V2C [Pbcn], (110) surface by r2SCAN => WF 3.11 eV
Lu₂Cu₂O₅ [#33] by HSE06 => calculated minimum direct band gap 3.66 eV
wurtzite AlN [#186], temperature: 300 by Boltzmann equation in r2SCAN => Tr(κL)/3 (r2SCAN, T = 300 K) 337.0 W m-1 K-1, worst-direction phonon thermal conductivity kph at 300 K (Boltzmann transport, r2SCAN) 311.45 W m-1 K-1, κph anisotropy ratio (max/min, 300 K, r2SCAN-BTE) 1.12, mean relative phonon linewidth at 300 K (BTE, r2SCAN) 0.20 %, relative coherence contribution to the lattice thermal conductivity at 300 K (BTE, r2SCAN) 0.00 % [expt.: thermal conductivity = 170 W/(m K) (packaging material)]
ScCu₂Al [#225] by PBEsol => calculated E_gap 0.00 eV
Ge3SeS2 [P3m1] by HSE06 => calculated E_gap 0.56 eV
hexagonal VB₂, (10-11)-oriented surface by r2SCAN => WF 4.68 eV [expt.: VB2 (P6/mmm): work function = 3.88 eV (probably effective work function, type uncertain, thermionic emission)]
Ca7LaPt2 [C2/m], wavelength: 633, thickness: 10 by r2SCAN => colour coordinate b* 12, CIELAB chroma C*ab 12, solar-weighted absorptance of a planar surface 34 %, T_vis (daylight, 10 nm thick film) 57 %, bandwidth of hyperbolic dispersion 0.00 eV, polarization contrast in reflectance at 633 nm 3 points
Be₈BC₃ [#221] by r2SCAN => r2SCAN resistivity of a square wire of width 8 nm at 300 K 25.0 μΩ cm
ScW2C3 [P-6m2] by PBEsol => calculated E_gap 0.00 eV
ZnIn₂GeN₄ [#31] by r2SCAN+rVV10 => compression modulus 161 GPa
Bi5V3O15 [P1] by r2SCAN+U => formation energy -1.90 eV/atom
CdBe₄Te₅ [#115] by HSE06 => calculated E_gap 2.31 eV
Na₂MgSi [#194] by HSE06+D3 => formation energy -0.09 eV/atom
Se₈S [#5], wavelength: 580, thickness: 500, diameter: 5, bias: 0, gap: HSE06, bands: semilocal by a photodiode's simulation (drift-diffusion, with HSE06's gap and AMSET on r2SCAN's bands) => saturation photocurrent density 5565.4 A/cm²
CoAl(BO₃)₂ [#148], temperature: 300 by r2SCAN+U+rVV10 => largest principal value of the r2SCAN+U BTE lattice thermal conductivity tensor at 300 K 54.81 W m-1 K-1, average lattice thermal conductivity of the isotopically pure crystal at 300 K (BTE, r2SCAN+U) 51.72 W m-1 K-1, four-phonon contribution to the total scattering rate of heat-carrying phonons at 300 K (BTE, r2SCAN+U) 2.0 %, MFP above which phonons contribute half of κL at 300 K from the Boltzmann transport equation with r²SCAN+U 71.2 nm, a-axis lattice thermal conductivity κ_lat at 300 K (r2SCAN+U, phonon BTE) 54.81 W m-1 K-1, lattice contribution to the thermal conductivity along b at 300 K (Peierls–Boltzmann equation, r2SCAN with a Hubbard U correction) 54.81 W m-1 K-1
LiCaTiTaO₆ [#146] by r2SCAN => mean atomic volume 11.2 Å³/atom